- TiAuAl in P63/mmc: r2SCAN+rVV10 total solar absorptance of a smooth, flat surface 47 %, LSPR quality factor −ε′/ε″ (λ = 633 nm) 0.00, reflectance at 633 nm 54 %, visible light transmittance of a film 10 nm thick 25 %, reflectivity difference ΔR between polarisations at λ = 633 nm 4 points, avg. imaginary dielectric constant from band-to-band transitions (800–2500 nm) 32.0
- ThPa3Co4Sn4 in P-43m: r2SCAN, harmonic r2SCAN-calculated lowest optical vibrational frequency at Γ (minus sign for imaginary modes) 32 1/cm, maximum Γ-point phonon frequency ω_max (r²SCAN, no non-analytic term correction) 208 1/cm, lowest cell-doubling phonon frequency (r2SCAN, negative if imaginary) 31 1/cm, softest unstable phonon frequency calculated with the r2SCAN functional (negative, or 0 if there is none) 0 1/cm, highest phonon frequency calculated with r2SCAN 208 1/cm, average phonon frequency (r2SCAN) 121 1/cm
- TlBiO2 in C2/c: DFT-r2SCAN ε∞ 5.24, lowest optical phonon frequency at Γ 50 1/cm, highest zone-centre phonon wavenumber with the longitudinal-optical (LO) correction 581 1/cm, average frequency ω_avg of the polar lattice vibrations 127 1/cm
- SrIBr in Pnma: r2SCAN+rVV10 static εr 10.0